Calculated properties

When a wurtzite ZnO (0001) slab model (space group P63mc, 6 cation layers, no substrate) (2×2 supercell, 4 NH2⁻ adsorbed on the positive surface and as many H⁺ on the negative surface per 36 Å² cell) is calculated with r²SCAN+rVV10 (remark: not checked against measurements; includes the effect of the field from its faces' net charge; the bare film is only metastable), the energy change from the bare film (per pair of charges put on the faces, taking up NH3, negative if favorable) is -0.970 eV.
We ran PBE0-D3(BJ)//ωB97X-D3(BJ) on the protonolysis reaction MoBr4 + HN(CH3)2 → Mo(N(CH3)2)Br3 + HBr in the gas phase (remark: the same calculation in ωB97M-V missed its lab check on activation energies) and found that its activation enthalpy at 298 K (from separated reactants, triplet path) is 17.1 kJ/mol.
When B-site Sc (ScB) in cubic BAs (space group F-43m) (most favourable atomic arrangement for each defect charge) is calculated with DD-r²SCAN (remark: not checked against measurements), the lowest principal value of the elastic dipole (positive if it expands the crystal) (charge 0) is 1.2 eV, the middle principal value of the elastic dipole (positive if it expands the crystal) (charge 0) is 24.9 eV and the highest principal value of the elastic dipole (positive if it expands the crystal) (charge 0) is 24.9 eV.
We ran ωB97X-D3(BJ) on the gas-phase oxidative addition Pt(CH2CHCH2)2 + SiHCl3 → PtH(CH2CHCH2)2(SiCl3) and found that its reaction entropy at 298 K and 1 bar is -166.7 J/(mol K) and its zero-point contribution to the reaction enthalpy is 5.1 kJ/mol.